DFT results

DFT (PBEsol) predicts that the (1 1 0) surface plane of Ga2Ir3La3 in Cmcm (t_film = 7.8 Å) has a vacuum work function of 2.96 eV.